First-principles data

crystal  space group  functional  bulk modulus [GPa]
C1 Na1 O1 P1  R$\bar{3}$, No. 148  DFT (PBEsol)  36
Ag1 As1 Pd2  Fm$\bar{3}$m, No. 225  HISS  143